W6Se3S [Amm2] was studied in r2SCAN+rVV10, where its heat of formation equals 0.1 eV per atom.